* titanium-doped Hf0.5Zr0.5O2 in the polar Pca2_1 phase, Ti on 6.25% of cation sites, (111) film at +2% biaxial strain, one quasi-random Hf15Zr15Ti2O64 cell: r2SCAN+rVV10 (remark: not checked against measurements) mean static permittivity (at fixed strain) 27.9, static permittivity normal to the film (at fixed strain) 26.4, mean optical permittivity 4.98, static permittivity along the long axis a (at fixed strain) 22.6, static permittivity along b (at fixed strain) 30.2, static permittivity along the polar axis c (at fixed strain) 30.9
* cleavage of the Si–Si bond in the Si cluster model Si(SiH3)2(OH)-SiH3 by aqueous HF2⁻, 3 further explicit waters, etchant at 1 mol/L, associative path: ωB97M-V/C-PCM//B3LYP-D4 (remark: this method missed its lab check; the change with temperature is unreliable; rough, as its top isn't a saddle) log10 of the Eyring rate per bond in s⁻¹ (80 °C, 1 mol/L of etchant) 0.5
* polar orthorhombic (Pca21) HfO2 with Sn on 6.25% of the cation sites, stress-free, one quasi-random Hf30Sn2O64 cell, uniform polarization reversal with oxygen crossing the cation planes, through Pbcm: LDA (remark: the same calculation in r2SCAN+rVV10 missed its lab check; real films switch at far lower fields) intrinsic coercive field from the path's steepest slope (forward) 17.8 MV/cm, intrinsic coercive field from the path's steepest slope (backward) 17.7 MV/cm
* CoCp2 adsorbed on α-cristobalite SiO2(101) with 2.4 OSiMe3 and 2.4 OH per nm², coverage 0.61 per nm², intact: ωB97M-V//r2SCAN+rVV10 (remark: not checked against measurements; distant slab atoms move, so it may depend on the cell's size; one of several forms of this termination) adsorption energy (negative if bound) -0.53 eV
* product complex of the gas-phase ligand exchange Al(N(CH3)2)3 + AlH3 → AlH(N(CH3)2)2 + AlH2(N(CH3)2), singlet: PW6B95-D3(BJ)//ωB97X-D3(BJ) (remark: not checked against measurements) enthalpy at 298 K relative to the separated reactants -248.5 kJ/mol
* tetragonal perovskite TiBaO3, Ru on the Ti site (Ru_Ti): r2SCAN with HSE06 band edges (remark: the perfect host is probably unstable at 0 K; a further charge may be stable) highest stable charge 4 e, lowest stable charge -2 e
* CH3C(O)OOH + Ge(GeH3)3(SiH2OH) → CH3COOH + Ge(GeH3)3(OSiH2OH) (in water), undissociated molecules at 1 mol/L in pure water, no explicit solvent: PBE0-D3(BJ)/SMD//B3LYP-D4 (remark: checked against only a few measurements) Gibbs energy of reaction at 25 °C -418.8 kJ/mol
* aqueous equilibrium [Sn(H2O)6]⁴⁺ ⇌ [Sn(OH)(H2O)5]³⁺ + H⁺: LC-ωPBE-D3(BJ)/SMD//B3LYP-D4 with no outer waters and a literature proton hydration energy (remark: the same calculation in ωB97M-V/SMD missed its lab check; the method's mean absolute error on like measurements is 4.1 log units) pKa at 25 °C -14.8
* gas-phase dissociation PHEt⁺ (rearranged) → PH⁺ + C2H5: ωB97M-V//ωB97X-D3(BJ) (remark: not checked against measurements) dissociation energy at 0 K 4.95 eV
* solid Ti(C5H5)2(CH3Se)2 (CH3Se has SMILES C[Se-]), molecular crystal, space group P41212, 4 formula units per primitive cell: rev-vdW-DF2 (remark: this method missed its lab check on differences between like compounds; melting and decomposition are ignored; this method overstates metal-organics' vapor pressures, on average over tenfold; this functional's sublimation energies depend on the pseudopotentials) log10 of the vapor pressure in Pa (25 °C) -5.5, log10 of the vapor pressure in Pa (150 °C) 0.7, log10 of the vapor pressure in Pa (200 °C) 2.2, log10 of the vapor pressure in Pa (250 °C) 3.5, sublimation temperature at a vapor pressure of 1 Torr 469 K
* ordered InAs0.25P0.75 in #215, S on the P site (S_P), an ordered alloy: HSE06 + a hydrogenic model with r2SCAN's band mass (remark: this method missed its lab check) transition level above valence band (+1/0) 1.15 eV, transition level below conduction band (+1/0) 0.00 eV
* 180° domain wall on the (10-10) plane in wurtzite Al0.926Ca0.037Hf0.037N, the zigzag inversion boundary IDB*, one random arrangement of 216 sites: r2SCAN+rVV10 mean bond length of Al (inside a domain) 1.898 Å, mean bond length of Ca (inside a domain) 2.217 Å, mean bond length of Hf (inside a domain) 2.032 Å, mean bond length of Al (at the wall) 1.892 Å, mean bond length of Ca (at the wall) 2.237 Å, mean bond length of Hf (at the wall) 2.030 Å
* graphite(0001), one impact of a neutral 5 eV Ar atom, incident at 60° from the normal, on a line that passes 1.42 Å from C at the top and 1.17 Å from C at the top, slab at 0 K: r2SCAN molecular dynamics (remark: the total energy wasn't well conserved; the error in the total energy is over a tenth of the energy lost; one trajectory, not a mean) kinetic energy of the atoms that stay (at the run's end, after 239 fs) 0.94 eV, gain in potential energy (at the run's end, after 239 fs) 0.11 eV, energy carried off by the damping that stands for the surrounding solid (at the run's end, after 239 fs) 0.33 eV
* amorphous indium gallium zinc oxide with an atomic ratio of In:Ga:Zn = 2:1:1, Ga atom (neighbours O at 1.83, 1.87 and 1.89 Å; H at 1.60 Å; nearest metal Ga at 3.14 Å; 1.6 Å from the defect) at interstitial H (charge -1; as H on metal; nearest metals Ga at 1.6 Å, In at 2.1 Å, Ga at 2.9 Å, Ga at 3.3 Å and Ga at 3.7 Å): HSE06 ΔSCF on r2SCAN geometries (remark: not checked against measurements; a learned potential made the glass; usually not the lowest form at this charge; includes a lasting rearrangement of the glass; without the cell's charged background, about 0.2 eV higher per unit of positive charge) core-level Ga 2p binding-energy shift (relative to its element's mean in the defect-free film) -0.35 eV
* interstitial H in amorphous In-Zn-O with an In/Zn atomic ratio of 1/2, charge -1, as a hydroxyl whose O is bonded to Zn at 1.99 Å, In at 2.23 Å, In at 2.35 Å, with the next O 1.8 Å from H: r2SCAN (remark: a learned potential made the glass; this method's wavenumbers just missed their lab check) harmonic O-H stretch wavenumber 3372 cm-1, O-H bond length 0.980 Å, Bader charge of H 0.58 e
* Cu, r2SCAN structure: HSE06 + Boltzmann transport with a constant mean free path (remark: the same calculation in r2SCAN missed its lab check) apparent carrier density from the size of the mean Hall coefficient at 295 K 16.7 ×10²² cm⁻³, Hall mobility at 295 K per nm of mean free path 0.569 cm²/(V s)
* InGaZnO4 (amorphous), O atom (bonded to 2 In and 1 Ga at 1.79 to 2.17 Å), defect-free, quenched sample 4: r2SCAN (remark: such values missed their lab check; a learned potential made the glass) quadrupole coupling C_Q of ¹⁷O 3.72 MHz, field-gradient asymmetry η 0.61
* gaseous Sr(OH), name: hydroxostrontium: ωB97M-V//ωB97X-D3(BJ) change in the cation's energy on relaxing from the neutral's geometry -0.08 eV, change in the anion's energy on relaxing from the neutral's geometry -0.01 eV
* the reactant complex of the gas-phase ligand exchange WOF4 + SiH2Cl2 → WOClF3 + SiH2ClF, singlet: PBE0-D3(BJ)//ωB97X-D3(BJ) (remark: not checked against measurements) enthalpy at 298 K relative to the separated reactants -24.5 kJ/mol
* the reaction SiF* + H* → HF* + Si* on Mo(110): harmonic transition-state theory on r2SCAN+rVV10//rev-vdW-DF2 (remark: the same calculation in rev-vdW-DF2 missed its lab check on barriers) log10 of the forward rate constant in s⁻¹ (200 °C, per site at unit coverages) -15.6, log10 of the forward rate constant in s⁻¹ (300 °C, per site at unit coverages) -10.4, log10 of the forward rate constant in s⁻¹ (400 °C, per site at unit coverages) -6.8, log10 of the backward rate constant in s⁻¹ (300 °C, per site at unit coverages) 6.6
* monoclinic HfO2 in P21/c, Te on O's site, in its lowest form at each charge: r2SCAN (remark: not checked against measurements) lowest principal value of the elastic dipole (positive if it expands the crystal) (charge 0) 6.4 eV, middle principal value of the elastic dipole (positive if it expands the crystal) (charge 0) 19.0 eV, highest principal value of the elastic dipole (positive if it expands the crystal) (charge 0) 41.1 eV
* the aqueous cleavage of the Si-N bond of Si(OH)2-NH in the ring Si(OH)2NH(SiH2NH)3 (a cluster model of silicon nitride) by F⁻, 3 further explicit waters, etchant at 1 mol/L, associative path: ωB97M-V/SMD//B3LYP-D4 (remark: this method missed its lab check) Gibbs energy of the third transition state relative to the separated reactants (Si-N breaks and H transfer, 25 °C) 72.2 kJ/mol, Gibbs energy of the product complex relative to the separated reactants (25 °C) 6.4 kJ/mol
* aqueous [Au(NO3)(H2O)3]²⁺, square planar, singlet, ligand bound by 1 O; ligand, in any protonation state: nitrate: B3LYP-D4/C-PCM with no outer waters bond length from Au to the ligand's O 1.979 Å, shortest bond length from Au to water 2.019 Å, longest bond length from Au to water 2.041 Å
* gas-phase reaction TeMe(OH) → TeMe + OH: r2SCAN-D4//PBE0-D3(BJ) (remark: not checked against measurements; spin-orbit coupling is treated only roughly) bond dissociation enthalpy at 298 K 251.9 kJ/mol